| Crystal | Symmetry | Case | Method | Remark | Result |
|---|---|---|---|---|---|
| SrCl2 | - | neutral Cl vacancy, fluorite-type, charge 0, unpaired electrons: 1 | CCSD(T) embedded in RPA+ | this method missed its lab check | ΔEf referenced to half a gas-phase Cl2 molecule 5.10 eV |
| cubic antiperovskite Ca3GeO | Pm-3m | oxygen monovacancy, in the growth that favours it most | r²SCAN with HSE06 band edges | further charges may be stable | energy of defect formation with the Fermi level at the gap centre 0.89 eV |
| α-aluminium oxide | R-3c | defect pair of a gallium substitutional on aluminum and a hydrogen interstitial | HSE06 | some electrons of Ga_Al–H_i(-2) may be the host's own | total magnetization for charge state q = -2 1 μ_B |
| La2Sc2Sn2O | I4/mmm | (103) surface, terminated by a half layer of ScO over Sn | r2SCAN | - | surface relaxation Δz of the outer Sc atoms (relative to the slab center, outward positive) -0.18 angstrom; surface relaxation Δz of the outer O atoms (relative to the slab center, outward positive) -0.37 angstrom |
| Sc2Se2S | C2/m | electron trapped by its own lattice distortion | r2SCAN | no self-trapped carrier was found | E_trap 0.00 eV |
| epsilon-Cu3Sn | Pmmn | dilute Ga solute | r2SCAN | it replaces Sn; with a chemical potential of 0.0 eV for the replaced atom | enthalpy of solution from the pure element -0.37 eV |
| Rb3Au3Sb2 | R-3m | (01-15) surface, terminated by a half layer of Au over Sb, from the bulk band edges | r²SCAN+rVV10 | - | ionization potential (IP) 3.59 eV |
| Hg5TeSe4 | P3m1 | (11-20) surface, ending in Hg5TeSe4 over Hg5TeSe4 | r²SCAN+rVV10 | - | direction-averaged surface stress (tensile positive) 0.3 N/m |